{"formula": "ordered GaP0.25As0.75", "sg": "Amm2", "xc": "PET-OMat-S (machine-learned potential)", "volume per atom [Å³ per atom]": 23}